D019 MoIr3, r2SCAN structure
functional: r²SCAN
ρλ along the a axis at constant λ: 9.60 ×10⁻¹⁶ Ω m²
ρλ along the c axis at constant λ: 8.44 ×10⁻¹⁶ Ω m²
resistivity × mean free path (constant MFP, based on direction-averaged conductivity): 9.18 ×10⁻¹⁶ Ω m²

interstitial Co in amorphous TiO2, charge +3, Fermi level at mid-gap, mean over cells' lowest sites
functional: HSE06 on r2SCAN geometries
remark: not checked against measurements; a learned potential made the glass
incorporation energy relative to an isolated Co atom: -5.56 eV

Ir(cod) adsorbed on Al/Ir-terminated IrAl(110), cod: 1,5-cyclooctadiene
functional: optB88-vdW//rev-vdW-DF2
remark: the same calculation in rev-vdW-DF2 missed its lab check
formation energy with Ir(s), CH4(g) and H2(g) as reference states: 6.63 eV

α-cristobalite SiO2(101) with 4.9 single silanols per nm², etch step (*O)3HfF + H2O(g) → (*O)2HfF(OH)···*OH (H2O adding across the Hf-O back bond; Hf in place of the reacting Si atom), 1.63 nm² cell
functional: r2SCAN+rVV10
remark: charges from the smooth valence density
net Bader charge on the Hf atom involved in the reaction at the transition state: 2.67 e
net Bader charge on the H atom involved in the reaction at the transition state: 0.67 e